crystal & system & theory & remark & interatomic distance between bonded In and C atoms [Å] & minimum In–O bond distance to the substrate [Å] & longest adsorbate–surface In–O bond [Å] & Δz above the uppermost heavy atom of the adsorbate-free surface [Å] \\
\hline
TiN(111), with a full layer of O in the places of the next N, and H on one O in three & In atom (in C2H6In; bonded to 2 C, and to 2 O of the surface) of the adsorbed product of the step O-H* + InMe3 → O-InMe2* + CH4, coverage 1.08 per nm² & r2SCAN+rVV10 & an idealized termination; the product may have lower forms & 2.15 & 2.25 & 2.31 & 1.8 \\